{"compound": "an isolated pair of neutral Li and Cs atoms", "system": "lowest electronic state found, spin-unrestricted", "method": "scalar-relativistic CCSD(T)", "remark": "unlike r2SCAN's", "N↑ − N↓ at 1.6 Å separation": 0.00, "N↑ − N↓ at 1.8 Å separation": 0.00}
{"compound": "diamond cubic Si", "system": "Te_Si-V_Si associate, charge -1, spin 1/2, about Cs symmetry, nucleus: Si with 4 Si at 2.36 to 2.41 Å, 2.41 Å from the atom with the most spin, mean of 2 alike", "method": "r2SCAN on HSE06 geometries", "atomic spin population (Voronoi partitioning) [electrons]": 0.053}
{"compound": "formation of CH3CH(CH3)OH* and Ti(NH)* from Ti(CH3CH(CH3)O)(NH)* and H* on the N/Ti-terminated (100) facet of TiN", "method": "optB88-vdW//rev-vdW-DF2", "remark": "the same calculation in rev-vdW-DF2 missed its lab check; the saddle is only one stage's, and another may be higher; DFT didn't follow the whole path", "activation energy E_a (reference: reactants adsorbed separately) [eV]": 2.17}
{"compound": "gaseous InClBr", "system": "name: bromochloroindium", "method": "ωB97X-D3(BJ)", "ω_1 (harmonic, 3 modes in ascending order) [1/cm]": 75, "ω_2 (harmonic, 3 modes in ascending order) [1/cm]": 250, "ω_3 (harmonic, 3 modes in ascending order) [1/cm]": 357}
{"compound": "gaseous MgI", "system": "name: magnesium monoiodide", "method": "ωB97M-V without VV10//ωB97X-D3(BJ)", "remark": "not checked against measurements", "mean electronic polarisability at zero frequency [Å³]": 12.6}
{"compound": "A15 Mo3Pt", "space_group": "Pm-3n", "system": "r2SCAN structure", "method": "HSE06 + Boltzmann transport with a constant mean free path", "remark": "not checked against measurements; the lattice has imaginary phonons at 295 K in one or more functionals", "transverse ordinary magnetoresistance Δρ/ρ_0 (three-axis mean, B × mean free path = 100 T·nm) [%]": 4.1, "transverse ordinary magnetoresistance Δρ/ρ_0 (three-axis mean, B × mean free path = 1000 T·nm) [%]": 68, "orbital LMR at B × MFP = 100 T nm (mean of three axes) [%]": 1.4, "orbital LMR at B × MFP = 1000 T nm (mean of three axes) [%]": 17}
{"compound": "the gas-phase reaction Ru(Me-amd)2(CO)2 + NH3 → Ru(NH2)(Me-amd)(CO)2 + HMe-amd", "system": "Me-amd: N,N'-dimethylacetamidinato", "method": "PBE0-D3(BJ)", "remark": "not checked against measurements", "reaction enthalpy change, ΔH_rxn (298 K) [kJ mol⁻¹]": 114.7, "ΔS_rxn at 298 K and 1 bar [J/(mol K)]": 45}
{"compound": "Cu2O(100) with 5.6 bridging OH per nm² (a model of copper's native oxide), carrying the product of O-H* + MoCl5 → O-MoCl4* + HCl", "system": "reaction MoCl4* + H2 → MoHCl3* + HCl, at a gas pressure of 10 Pa, in a 1.43 nm² simulation cell", "method": "transition-state theory on HSE06-D3(BJ)//r2SCAN+rVV10", "remark": "not checked against measurements; its electronic state is in doubt", "E_a for desorption of the gaseous product (Arrhenius, 250 °C) [eV]": 0.29, "decadic logarithm of the rate constant for release of the gaseous product from the surface in s⁻¹ at 250 °C": 12.0}
{"compound": "gaseous AlH2Et⁺", "system": "doublet, cation of: ethyldihydridoaluminium", "method": "ωB97X-D3(BJ)", "ZPVE [eV]": 2.051}
{"compound": "amorphous oxide with a metal composition of In:Ga:Zn = 4:1:1", "system": "O atom (neighbours Ga at 1.86 Å (which has 4 O), Zn at 2.14 Å (5 O), In at 2.24 Å (5 O), In at 2.27 Å (5 O); 3.03 Å from the defect) at an O vacancy (charge +1; the missing O was bonded to 3 In; nearest metals In at 1.8 Å, In at 2.3 Å, In at 2.7 Å, In at 3.8 Å and In at 3.9 Å)", "method": "LAK on r2SCAN geometries", "remark": "a learned potential made the glass; it may ionize in a larger cell; this form is never the stable one in HSE06", "local s spin magnetization inside the PAW sphere [electrons]": 0.009, "atomic p spin population (PAW sphere) [electrons]": 0.056}
{"compound": "Ti-substituted Pca2₁ HfO2, 6.25% of cation sites", "system": "ε = +3% (biaxial), (111) film, Hf30Ti2O64 SQS supercell, uniform P reversal, spacer and polar layers trading places", "method": "HSE06 on r2SCAN+rVV10 geometries", "remark": "not checked against measurements; may be too low, as this method's own top may lie elsewhere", "energy barrier for polarization reversal [meV per formula unit]": 0.1}
{"compound": "isolated neutral F–K atom pair", "system": "zero of energy at infinitely separated atoms, lowest electronic state obtained", "method": "scalar-relativistic MP2", "remark": "not checked against measurements", "V(r = 0.125 Å) [eV]": 8773.9, "V(r = 0.15 Å) [eV]": 6460.7, "V(r = 0.2 Å) [eV]": 3790.7, "V(r = 0.25 Å) [eV]": 2378.3, "V(r = 0.3 Å) [eV]": 1581.3, "V(r = 0.35 Å) [eV]": 1108.9}